Computed values

optB88-vdW gives the (010) surface of LaY5As6 (space group C2/m) (12.3 Å film) a work function of 3.94 eV.
PBEsol gives a (11-20)-oriented surface of rhombohedral Ni2AuSn4 (space group R-3m, no. 166) (slab thickness = 8.4 Å) a work function of 4.57 eV.
r2SCAN+rVV10 gives the (110) surface of TiPdNiGa (space group F-43m) (8.5 Å film) a work function of 4.38 eV.
N12 predicts that a (11-20)-oriented surface of hexagonal ScInAl (space group P-6m2, no. 187) (slab thickness = 11.6 Å) has a work function of 3.92 eV.